Simulation summary

- TaSb2(001)/MnPt(110): r2SCAN+rVV10 ideal work of separation 3.28 J/m2, shortest film–substrate distance 2.45 Å, work function of TaSb2 minus that of MnPt -0.83 eV
- film of Tl(0001) on TiSi(110): r2SCAN+rVV10 ideal work of separation 1.25 J/m2, Wad (capped at 2γ_metal) 0.94 J/m2, contact angle (CA) 0 deg, interface distance d_int 2.05 Å
- TiRe(110)/SrMg2N2(0001): r2SCAN+rVV10 (remark: this method failed a lab check: work of separation) ideal work of separation 1.90 J/m2
- Pmmn RuB2(001) on I4/mcm Mo5Ge3(110): r2SCAN+rVV10 ideal work of separation 4.26 J/m2, shortest film–substrate distance 2.26 Å, work function of RuB2 minus that of Mo5Ge3 -0.86 eV
- Ag(110)/ZnSe(110): r2SCAN+rVV10 (remark: this method failed a lab check: work of separation) ideal work of separation 0.83 J/m2
- SrMg2N2(0001)/Sb2Te3(0001): r2SCAN+rVV10 ideal work of separation 0.49 J/m2, shortest film–substrate distance 2.99 Å, interface dipole barrier -0.71 eV
- RhSi(111)/hexagonal C(0001): r2SCAN+rVV10 ideal work of separation 0.78 J/m2, shortest film–substrate distance 2.37 Å, work function of RhSi minus that of C 0.70 eV
- InTaO4(010)/Sc2O3(100): r2SCAN+rVV10 ideal work of separation 1.53 J/m2, shortest film–substrate distance 2.11 Å, interface dipole barrier -0.05 eV
- NbTe2(20-1)/MnPt(110): r2SCAN+rVV10 ideal work of separation 1.51 J/m2, shortest film–substrate distance 2.68 Å, work function of NbTe2 minus that of MnPt 0.43 eV
- Gd2BiO2(103)/CaGa4O7(100): r2SCAN+rVV10 (remark: this method failed a lab check: work of separation) ideal work of separation 1.83 J/m2
- Sn(110)/Rb2O(111): r2SCAN+rVV10 (remark: this method failed a lab check: work of separation) ideal work of separation 0.48 J/m2
- ThN(100)/Y2C3(100): r2SCAN+rVV10 ideal work of separation 1.84 J/m2, shortest film–substrate distance 2.34 Å, work function of ThN minus that of Y2C3 -0.62 eV
- hexagonal Co(0001)/CdTe(111)B: r2SCAN+rVV10 (remark: this method failed a lab check: work of separation) ideal work of separation 1.83 J/m2
- Ir(110)/Ti(10-11): r2SCAN+rVV10 ideal work of separation 6.77 J/m2, shortest film–substrate distance 2.39 Å, work function of Ir minus that of Ti 0.98 eV
- SrAu2O4(100)/hexagonal GaN(10-10): r2SCAN+rVV10 ideal work of separation 2.18 J/m2, shortest film–substrate distance 1.49 Å, interface dipole barrier 0.52 eV
- SrSn2As2(0001)/CaAg(001): r2SCAN+rVV10 ideal work of separation 1.05 J/m2, shortest film–substrate distance 2.73 Å, work function of SrSn2As2 minus that of CaAg 0.67 eV
- film of Pb(001) on YB6(111): r2SCAN+rVV10 ideal work of separation 0.68 J/m2, Wad (capped at 2γ_metal) 0.68 J/m2, contact angle (CA) 63 deg, interface distance d_int 2.37 Å
- Fm-3m Al(100) on Pnma NiGe(001): r2SCAN+rVV10 ideal work of separation 2.21 J/m2, shortest film–substrate distance 2.47 Å, work function of Al minus that of NiGe -0.20 eV
- Ti3Al(0001)/SrSn2As2(0001): r2SCAN+rVV10 ideal work of separation 1.59 J/m2, shortest film–substrate distance 2.65 Å, work function of Ti3Al minus that of SrSn2As2 0.65 eV
- AlInP2(112) [zincblende (110)]/SrNb2O6(010): r2SCAN+rVV10 ideal work of separation 0.68 J/m2, shortest film–substrate distance 1.83 Å, interface dipole barrier 1.09 eV
- film of Ag(111) on SrO-terminated SrTiO3(001): r2SCAN+rVV10 (remark: this method failed a lab check: a work of adhesion's change between two substrates) ideal work of separation 0.67 J/m2, Wad (capped at 2γ_metal) 0.67 J/m2, contact angle (CA) 117 deg
- P21/m ZrSe3(001) on C2/m Al2O3(100): r2SCAN+rVV10 ideal work of separation 0.33 J/m2, shortest film–substrate distance 3.25 Å, interface dipole barrier -0.19 eV
- AuBr(001)/SrMg2As2(10-11): r2SCAN+rVV10 ideal work of separation 0.27 J/m2, shortest film–substrate distance 2.83 Å, interface dipole barrier 0.11 eV
- cubic GaN(110)/La2Zr2O7(110): r2SCAN+rVV10 ideal work of separation 1.01 J/m2, shortest film–substrate distance 1.89 Å, interface dipole barrier 0.90 eV
- P63/mmc Tm(10-11) on I4/mcm CoSn2(100): r2SCAN+rVV10 ideal work of separation 2.82 J/m2, shortest film–substrate distance 2.70 Å, work function of Tm minus that of CoSn2 -1.11 eV
- Co2Al9(001)/ZnRh2O4(100): r2SCAN+rVV10 (remark: this method failed a lab check: work of separation) ideal work of separation 5.54 J/m2
- Ru(10-11)/monoclinic ZrO2(110): r2SCAN+rVV10 (remark: this method failed a lab check: work of separation) ideal work of separation 1.92 J/m2
- YVO4(110)/hexagonal GaN(10-10): r2SCAN+rVV10 ideal work of separation 1.11 J/m2, shortest film–substrate distance 1.91 Å, interface dipole barrier 0.33 eV
- InP(110)/BaTiF6(01-12): r2SCAN+rVV10 ideal work of separation 0.37 J/m2, shortest film–substrate distance 2.27 Å, interface dipole barrier 0.62 eV
- TmAu(110)/Hf2Si(211): r2SCAN+rVV10 ideal work of separation 2.80 J/m2, shortest film–substrate distance 2.59 Å, work function of TmAu minus that of Hf2Si -0.69 eV
- ZnSnSb2(110)/ScAlN2(100) [wurtzite (11-20)]: r2SCAN+rVV10 ideal work of separation 1.05 J/m2, shortest film–substrate distance 2.02 Å, interface dipole barrier 2.74 eV
- P-3m1 Mg3Sb2(0001) on Fm-3m K2Te(111): r2SCAN+rVV10 ideal work of separation 0.61 J/m2, shortest film–substrate distance 2.82 Å, interface dipole barrier 1.40 eV